{"formula": "hexagonal SnIrLu", "sg": "#189", "xc": "DFT (r2SCAN)", "mass density [g/cm3]": 13.31, "energy relative to competing phases [meV atom⁻¹]": -88, "cohesive energy (E_coh) [eV per atom]": 5.79, "N(EF) [per eV per atom]": 0.56}
{"formula": "tetragonal Ca(O₂)₂ (calcium superoxide)", "sg": "#139", "xc": "DFT (r2SCAN)", "mass density [g/cm3]": 2.68, "energy relative to competing phases [meV atom⁻¹]": 131, "cohesive energy (E_coh) [eV per atom]": 3.86, "N(EF) [per eV per atom]": 0.22}